Calculated properties

Crystal	Symmetry	Case	Functional	Remark	Rigid ΔW_sep per Ge atom (doped minus pure crystal) [eV]	σ_max of the rigid traction–separation curve (estimated at the r²SCAN peak position) [GPa]	Relative shift of the maximum traction from the pure-crystal value, estimated at the opening of maximum traction in r2SCAN [%]
tetragonal molybdenum disilicide (MoSi2)	I4/mmm	brittle cleavage along a (001) sheet of Ge solutes occupying Si lattice sites, C11b structure, Ge sheet of 2.44 nm⁻² or 1 per 4 primitive surface cells, uncharged cell, fracture plane between atomic layers spaced 1.33 Å, Si outermost on each face	PBEsol on rescaled r2SCAN geometries	not checked against measurements	-0.73	34.1	-4.7